Calculated properties

Ti3Ga (space group Pm-3m) was studied in revTPSS, where its density of states within about 0.2 eV of the Fermi level equals 0.925 states/eV per atom. In the lab, CaO (Fm-3m) shows a density of 3.37 g/cm³ (298 K). CaO (space group F-43m) was studied in r2SCAN, where its density equals 2.601 g/cm³, its mean distance to the nearest neighbour equals 2.266 Å, its lattice constant a equals 5.232 Å and its mean distance from the Ca site to its 4 nearest neighbours equals 2.266 Å. Within PBEsol, W3Te4 (space group P63/m) ([1-100] axis strained uniaxially by +1.5%) is found to have a theoretical band gap of 0.00 eV. Ga6N4PAs (space group P3m1) was studied in r2SCAN (remark: without LO-TO splitting), where its top optical phonon equals 658 cm⁻¹.